Boltzmann equation in the hybrid HSE06 gives calcium orthogermanate (P-3m1) (temperature: 900) a direction-averaged lattice thermal conductivity κ<sub>lat</sub> at 900 K from the HSE06 phonon BTE of 1.64 W m⁻¹ K⁻¹, a smallest eigenvalue of κ<sub>lat</sub> (HSE06, phonon BTE, T = 900 K) of 1.27 W m⁻¹ K⁻¹, a highest-to-lowest directional ratio of lattice thermal conductivity κ<sub>l</sub> at 900 K obtained by solving the BTE with HSE06 of 1.89, a mean frequency-normalised phonon linewidth at 900 K from HSE06 Boltzmann transport of 7.60 % and a proportion of lattice thermal conductivity due to interband phonon tunnelling at 900 K (Boltzmann transport, HSE06) of 34.41 %.